Computed values

Within HSE06 hybrid DFT, a defect pair of a C-on-Si antisite and a S atom occupying a C lattice site in 4H-SiC (4H polytype, charge +1, spin 1/2, on the hexagonal site of C and the quasi-cubic site of Si, about Cs symmetry, nucleus: Si with 4 C at 1.87 to 1.95 Å, 3.06 Å from the atom with the most spin, mean of 2 alike) (remark: the isotropic part lacks core polarization) is found to have a ²⁹Si isotropic hyperfine coupling constant of -19.1 MHz and an anisotropic ²⁹Si hyperfine constant b (A∥ = a + 2b) of -1.77 MHz.
Within HSE06 hybrid DFT, a defect pair of a Hf atom occupying a Si lattice site and a Mg atom occupying a Si lattice site in alpha-quartz SiO2 in P3_221 (charge -1, spin 1/2, about C1 symmetry, nucleus: Si with 4 O at 1.58 to 1.64 Å, 3.32 Å from the atom with the most spin) (remark: HSE06, which gave the structure, may spread the hole too far; the isotropic part lacks core polarization) is found to have a ²⁹Si isotropic hyperfine coupling constant of 8.82 MHz and an anisotropic ²⁹Si hyperfine constant b (A∥ = a + 2b) of -0.79 MHz.